First-principles data

Crystal & Case & Theory & Remark & A_iso(⁶⁹Ga) [MHz] & ⁶⁹Ga anisotropic hyperfine parameter b (A∥ = a + 2b) [MHz] \\
\hline
hexagonal GaN & F substitutional on N adjacent to a Mn substitutional on Ga (FN–MnGa), charge -1, spin 5/2, about C1 symmetry, nucleus: Ga with 3 N at 2.00 to 2.06 Å, 3.08 Å from the atom with the most spin & r²SCAN on HSE06 geometries & the isotropic part lacks core polarization; in a test radical the isotropic part was over 25% off the all-electron value & -9.94 & 0.94 \\